DFT results

| compound | space group | case | method | result |
|---|---|---|---|---|
| B1 BaS | - | - | PBEsol | mh* (harmonic average over directions) 0.548 m₀ |
| h-ZrRuP (10-10) | No. 189 | 22.2-Å-thick slab | r2SCAN | D(E) averaged from about 0.2 eV below to about 0.2 eV above EF 0.595 states/eV per atom |
| monoclinic TiNbCu2 (100) | No. 10 | 14.4-Å-thick slab | LDA | D(E) averaged from about 0.2 eV below to about 0.2 eV above EF 0.970 states/eV per atom |
| trigonal Al5GaN6 | No. 157 | neutral interstitial N, 36-atom supercell | PBEsol | maximum host-atom displacement Δr_max 0.659 Å |